monoclinic Ta25Sr4O40 (P2/m), (001) surface plane by r2SCAN => work function 4.23 eV
rhombohedral Hf5N2 (R-3m), (10-17) surface plane by r2SCAN => work function 4.08 eV
PdSbAs (P213), (110) surface by r2SCAN => work function 4.56 eV
orthorhombic IrNiZr (Imma), (100) surface plane, spin-restricted by r2SCAN => work function 4.30 eV
tetragonal Ti2CO (I41/amd), (001) surface plane by r2SCAN => work function 3.22 eV
rhombohedral Hf3YN4 (R-3m), (01-15) surface plane by PBEsol => work function 2.43 eV
tetragonal Pt8Pd (I4/mmm), (100) surface plane by r2SCAN => work function 5.34 eV
orthorhombic ZrGe2 (Cmcm), (131) surface plane by r2SCAN => work function 4.31 eV
L21 InHfAu2, (111) surface plane by r2SCAN => work function 4.66 eV
Nb3As (P42/n), (110) surface by r2SCAN => work function 3.42 eV
orthorhombic Sn4Au4Ba3 (Immm), (107) surface plane by PBEsol => work function 3.58 eV
monoclinic NiNb2As (P21/m), (100) surface plane, spin-restricted by r2SCAN => work function 4.40 eV
triclinic SnPt2Li2 (P-1), (1-10) surface plane by r²SCAN+rVV10 => work function 2.92 eV
monoclinic Ce3GeTe2 (C2/m), (131) surface plane by r2SCAN => work function 2.99 eV
tetragonal CuHf2Ge2 (P4/mbm), (310) surface plane by r2SCAN => work function 4.15 eV
monoclinic Pd3Ni2 (C2/c), (100) surface plane by r2SCAN => work function 4.82 eV